Computed values

compound & space group & case & method & remark & result \\
\hline
Sr2Cu2ZnO2S2 & I4/mmm & - & hybrid DFT (HSE06) & - & calculated minimum vertical band gap 2.371 eV \\
SrNi2Ge & P63/mmc & neutral Ni vacancy, 32-atom cell, from the pure elements & hybrid DFT (HSE06) & doubtful: it includes the strain energy of another functional's geometry & formation energy E_f 0.68 eV \\
tetragonal Ga₅In₂Sb₇ & I-4m2 & substitutional mercury impurity at the gallium site (site 2 of 3), substituted fraction x = 1/10 & hybrid DFT (HSE06) & - & calculated energy gap between occupied and unoccupied states 0.000 eV \\
Ag3Al & C2/c & (001) surface, 4.7 Å film & DFT (r2SCAN) & - & near-Fermi-level density of states (DOS, window half-width ≈ 0.2 eV) 0.401 states/eV per atom \\
tetragonal ordered Mg₀.₅Hg₀.₅Se & I-42d & neutral magnesium vacancy, supercell size: 32 atoms, reference: pure elements & DFT (LDA) & doubtful: it includes the strain energy of another functional's geometry & formation energy E_f 4.79 eV \\
rhombohedral Ni₅O₈ & R-3m & substitutional chlorine impurity at the oxygen site (3-fold site), substituted fraction x = 1/16 & DFT (r2SCAN) & doubtful: it includes the strain energy of another functional's geometry & substitutional energy 0.81 eV \\
monoclinic Co₇PtSi₃Ge & Pm & - & DFT (r2SCAN) & - & near-Fermi-level density of states (DOS, window half-width ≈ 0.4 eV) 0.566 states/eV per atom; spin polarization around the Fermi energy -35.65 %; maximum site-projected spin moment 1.303 μB \\
Pd2Au3Cu & C2/m & - & HSEsol & - & near-Fermi-level density of states (DOS, window half-width ≈ 0.4 eV) 0.276 states/eV per atom \\
orthorhombic Rh₃Zr₃Hf₂ & Immm & (100) slab, 8.5 Å thick & DFT (r2SCAN) & - & work function φ 3.78 eV \\
LaRhSb2 & P4/nmm & (101) surface, 12.0 Å film & MACE-MPA-0 (machine-learned potential) & - & γ_surf 0.57 J m⁻² \\
hexagonal Hf₂Se & P6₃/mmc & - & hybrid DFT (HSE06) & - & calculated band gap Eg 0.00 eV \\
Zn6S3Se2Te & P3m1 & In substituting for Zn (site 4 of 6), 1 in 18 & hybrid DFT (HSE06) & - & calculated widest DOS gap near the Fermi level EF 0.686 eV; calculated energy gap between occupied and unoccupied states 0.000 eV \\
trigonal Cd₃SSe₂ & P31m & - & GAM & - & calculated widest DOS gap near the Fermi level EF 0.682 eV; calculated energy gap between occupied and unoccupied states 0.682 eV \\
orthorhombic TiZr₂N & Immm & (100) slab, 4.9 Å thick & hybrid DFT (HSE06) & doubtful: it includes the strain energy of another functional's geometry & γ_surf 2.29 J m⁻² \\
hexagonal NiCl₂ & P6₃mc & sheet, 1-layer slab & rVV10 & - & ionization potential 6.82 eV \\
orthorhombic IrZrP & Pnma & (100) slab, 13.0 Å thick & hybrid DFT (HSE06) & doubtful: it includes the strain energy of another functional's geometry & γ_surf 2.61 J m⁻² \\